Simulation summary

- Sn(101) on Cu2CdGeSe4(103): r2SCAN+rVV10 closest atomic contact across the interface 2.64 Å, dipole-induced potential shift at the interface -0.85 eV
- NiSb(10-11) on CuInTe2(103): r2SCAN+rVV10 closest atomic contact across the interface 2.48 Å, dipole-induced potential shift at the interface -0.38 eV
- Cu(111) on SnS(100): r2SCAN+rVV10 closest atomic contact across the interface 2.55 Å, dipole-induced potential shift at the interface 0.89 eV
- P-3m1 Co2AlSi2(0001) on I41/amd HfSiO4(100): r2SCAN+rVV10 closest atomic contact across the interface 1.78 Å, dipole-induced potential shift at the interface 0.96 eV
- MnPt(110) on AlP(110): r2SCAN+rVV10 closest atomic contact across the interface 2.33 Å, dipole-induced potential shift at the interface -0.17 eV
- SiTe2(01-11) on CaO(100): r2SCAN+rVV10 closest atomic contact across the interface 3.25 Å, dipole-induced potential shift at the interface 0.30 eV
- P42/mnm MoO2(001) on Pnma Sb2S3(100): r2SCAN+rVV10 closest atomic contact across the interface 1.99 Å, dipole-induced potential shift at the interface 1.07 eV
- P-3m1 PtSe2(0001) on P-3m1 SnS2(0001): r2SCAN+rVV10 closest atomic contact across the interface 3.55 Å, dipole-induced potential shift at the interface -0.34 eV
- PtSi(011) on Na2HgO2(001): r2SCAN+rVV10 closest atomic contact across the interface 1.57 Å, dipole-induced potential shift at the interface 1.57 eV
- MgGeP2(001) on AlGaAs2(001) [zincblende (100)]: r2SCAN+rVV10 closest atomic contact across the interface 2.33 Å
- LaMg3(111) on RuAl2(001): r2SCAN+rVV10 closest atomic contact across the interface 2.58 Å, dipole-induced potential shift at the interface -1.45 eV
- Ti2AlC(0001) on GeSe(100): r2SCAN+rVV10 closest atomic contact across the interface 2.46 Å, dipole-induced potential shift at the interface 1.13 eV
- ScB2(10-11) on Ag2BaS2(0001): r2SCAN+rVV10 closest atomic contact across the interface 2.04 Å, dipole-induced potential shift at the interface 0.22 eV
- Ti2C(100) on Ba2In2O5(100): r2SCAN+rVV10 closest atomic contact across the interface 1.85 Å, dipole-induced potential shift at the interface -0.85 eV
- fcc Co(111) on GaPO4(0001): r2SCAN+rVV10 closest atomic contact across the interface 1.96 Å, dipole-induced potential shift at the interface -0.98 eV
- HoHg(110) on Sb2Te3(0001): r2SCAN+rVV10 closest atomic contact across the interface 2.95 Å, dipole-induced potential shift at the interface -0.41 eV